Calculated properties

With r²SCAN, we obtain for ZnPt₂Si₂ (C2/m, no. 12) a states at Fermi level with spin-orbit coupling of 0.27 per eV per atom and a cohesive energy with spin-orbit coupling of 4.73 eV/atom.

With r²SCAN+rVV10, we obtain for Sb₃O₂S₃ (I4/mmm, no. 139) a states at Fermi level with spin-orbit coupling of 0.018 per eV per atom.

With r²SCAN+rVV10, we obtain for Y₃Te₂Se (C2/m, no. 12) a states at Fermi level with spin-orbit coupling of 0.38 per eV per atom.

With r²SCAN+rVV10, we obtain for Sr2InBiP (P21/m) a states at Fermi level with spin-orbit coupling of 0.40 per eV per atom.

Calculations on PtNi₄Co (Imma, no. 74) with r²SCAN yield a states at Fermi level with spin-orbit coupling of 1.12 per eV per atom and a cohesive energy with spin-orbit coupling of 4.64 eV/atom.

Calculations on PtNiHfSc (F4̄3m, no. 216) with r²SCAN yield a states at Fermi level with spin-orbit coupling of 0.74 per eV per atom and a cohesive energy with spin-orbit coupling of 5.74 eV/atom.

With r²SCAN, we obtain for AlFePt₂ (Pmmn, no. 59) a states at Fermi level with spin-orbit coupling of 0.40 per eV per atom and a cohesive energy with spin-orbit coupling of 5.28 eV/atom.

Calculations on Rh₂LaSbP (P4/nmm, no. 129) with r²SCAN yield a states at Fermi level with spin-orbit coupling of 0.44 per eV per atom.

With r²SCAN, we obtain for SrHf2S4 (Cmcm) a states at Fermi level with spin-orbit coupling of 0.29 per eV per atom.

With r²SCAN, we obtain for Ga₂Au₂Ca (I4/mmm, no. 139) a states at Fermi level with spin-orbit coupling of 0.41 per eV per atom.

Calculations on Au₂PdCr (Fm3̄m, no. 225) with r²SCAN yield a states at Fermi level with spin-orbit coupling of 0.44 per eV per atom.

Calculations on GaPt₃Sc₄ (R3̄m, no. 166) with r²SCAN yield a states at Fermi level with spin-orbit coupling of 0.55 per eV per atom.

With r²SCAN, we obtain for SnNi₂Er₆ (Immm, no. 71) a states at Fermi level with spin-orbit coupling of 0.78 per eV per atom.

With r²SCAN, we obtain for HfZn2Si (P4/mmm) a states at Fermi level with spin-orbit coupling of 0.28 per eV per atom and a cohesive energy with spin-orbit coupling of 3.72 eV/atom.

With r²SCAN, we obtain for Pt4AuIn (P21/m) a states at Fermi level with spin-orbit coupling of 0.60 per eV per atom.

Calculations on HfPtIn (P-62m) with r²SCAN yield a states at Fermi level with spin-orbit coupling of 0.22 per eV per atom.

With r²SCAN, we obtain for Cr₅W (Cmmm, no. 65) a states at Fermi level with spin-orbit coupling of 0.18 per eV per atom and a cohesive energy with spin-orbit coupling of 4.07 eV/atom.

Calculations on MoW₄V₃ (P4/mmm, no. 123) with r²SCAN yield a states at Fermi level with spin-orbit coupling of 0.53 per eV per atom.

With r²SCAN, we obtain for HfMn4Al8 (I4/mmm) a states at Fermi level with spin-orbit coupling of 0.47 per eV per atom and a cohesive energy with spin-orbit coupling of 3.98 eV/atom.

With r²SCAN, we obtain for SnNi₄U (F4̄3m, no. 216) a states at Fermi level with spin-orbit coupling of 1.00 per eV per atom.

With r²SCAN, we obtain for PtIrFeTa (Pmmm, no. 47) a states at Fermi level with spin-orbit coupling of 0.34 per eV per atom and a cohesive energy with spin-orbit coupling of 6.45 eV/atom.

Calculations on IrSrSb (Pnma, no. 62) with r²SCAN yield a states at Fermi level with spin-orbit coupling of 0.54 per eV per atom.

With r²SCAN, we obtain for SnInY₂ (Amm2, no. 38) a states at Fermi level with spin-orbit coupling of 0.68 per eV per atom.

Calculations on SnAlZn₁₁ (C2/m, no. 12) with r²SCAN yield a states at Fermi level with spin-orbit coupling of 0.28 per eV per atom.

Calculations on Ir2Ga9 (Pc) with r²SCAN yield a states at Fermi level with spin-orbit coupling of 0.21 per eV per atom.

Calculations on Al₃HfSc₁₂ (P4/mmm, no. 123) with r²SCAN yield a states at Fermi level with spin-orbit coupling of 0.78 per eV per atom and a cohesive energy with spin-orbit coupling of 4.22 eV/atom.

Calculations on RuW₂V₃ (P4/mmm, no. 123) with r²SCAN yield a states at Fermi level with spin-orbit coupling of 0.55 per eV per atom and a cohesive energy with spin-orbit coupling of 6.07 eV/atom.

Calculations on W2Fe (I4/mcm) with r²SCAN yield a states at Fermi level with spin-orbit coupling of 0.66 per eV per atom and a cohesive energy with spin-orbit coupling of 6.34 eV/atom.

With r²SCAN, we obtain for SnAuSr₂ (P4/mmm, no. 123) a states at Fermi level with spin-orbit coupling of 0.46 per eV per atom.

With r²SCAN, we obtain for Ta₂As (Pnnm, no. 58) a states at Fermi level with spin-orbit coupling of 0.39 per eV per atom.

Calculations on PdNi₂Ta (I4/mmm, no. 139) with r²SCAN yield a states at Fermi level with spin-orbit coupling of 0.36 per eV per atom.

Calculations on LaY2Sb3 (P-3m1) with r²SCAN+rVV10 yield a states at Fermi level with spin-orbit coupling of 0.12 per eV per atom.